DFT results

* B2Be2O7Th (Pmn2_1, No. 31): PBEsol, of the electrons alone, at long wavelengths refractive index 2.033, birefringence 0.055
* LiBiSe2 (I41/amd): r2SCAN, of the electrons alone, at long wavelengths refractive index 4.630, birefringence 1.893
* Ba7B16O31 (C2): r2SCAN, of the electrons alone, at long wavelengths refractive index 1.626, birefringence 0.112
* GeO4Ti (I-4m2, No. 119): r2SCAN, of the electrons alone, at long wavelengths refractive index 2.208, birefringence 0.024
* Cs2Li2ZrTe4 (C2/m): r2SCAN, of the electrons alone, at long wavelengths refractive index 2.632, birefringence 0.681
* CCaO3 (P6_322, No. 182): r2SCAN, of the electrons alone, at long wavelengths refractive index 1.606, birefringence 0.131; vs observed: CCaO3 (calcite): refractive index 1.658 (at 589 nm, one index of a birefringent crystal); CCaO3 (calcite, R-3c): size of the birefringence 0.172 (optically negative)
* alpha-B2O3: r2SCAN, of the electrons alone, at long wavelengths refractive index 1.641, birefringence 0.018; vs observed: refractive index 1.648 (hexagonal, at 589 nm), size of the birefringence 0.033 (hexagonal)
* Bi2ClO4Y (P4/mmm, No. 123): r2SCAN, of the electrons alone, at long wavelengths refractive index 2.253, birefringence 0.150
* ordered K0.5Li1.5Se (C2/m, No. 12): PBEsol, of the electrons alone refractive index 2.047, birefringence 0.039
* GaO4P (Cc, No. 9): r2SCAN, of the electrons alone, at long wavelengths refractive index 1.528, birefringence 0.006; vs observed: GaO4P (quartz type, P3121): refractive index 1.603 (at 589 nm)
* HoNaO6Ti2 (P2_1/m, No. 11): r2SCAN, of the electrons alone, at long wavelengths refractive index 2.380, birefringence 0.161
* B2O6TaTl (Pmn2_1, No. 31): r2SCAN, of the electrons alone, at long wavelengths refractive index 1.905, birefringence 0.023
* huntite-type YGa3(BO3)4 (R32): r2SCAN, of the electrons alone, at long wavelengths refractive index 1.824, birefringence 0.083
* K5ReO6 (C2/m): r2SCAN, of the electrons alone, at long wavelengths refractive index 1.783, birefringence 0.025
* ordered SrHf0.5Ti0.5O3 (P2_1/c, No. 14): r2SCAN, of the electrons alone, at long wavelengths refractive index 2.180, birefringence 0.009
* F6GaLi2Na (R3, No. 146): r2SCAN, of the electrons alone, at long wavelengths refractive index 1.419, birefringence 0.004
* Al15AsO24 (R3, No. 146): r2SCAN, of the electrons alone, at long wavelengths refractive index 1.828, birefringence 0.010
* Cs2Rb2MoO5 (C2): r2SCAN, of the electrons alone, at long wavelengths refractive index 1.756, birefringence 0.134
* BaO8V2Zn2 (P-3, No. 147): r2SCAN, of the electrons alone, at long wavelengths refractive index 1.794, birefringence 0.033
* Al2BeS4 (I-4, No. 82): r2SCAN, of the electrons alone refractive index 2.169, birefringence 0.006
* F6SnZr (Fm-3m, No. 225): r2SCAN, of the electrons alone, at long wavelengths refractive index 1.520, birefringence 0.000
* NaBF4 (Pmn21): r2SCAN, of the electrons alone, at long wavelengths refractive index 1.320, birefringence 0.004; vs observed: NaBF4 (ferruccite): refractive index 1.3012 (at 589 nm, orthorhombic)
* MgN6 (Pnnm, No. 58): r2SCAN, of the electrons alone, at long wavelengths refractive index 1.618, birefringence 0.372
* Na2Th2P3F (R3m): r2SCAN, of the electrons alone, at long wavelengths refractive index 2.790, birefringence 1.100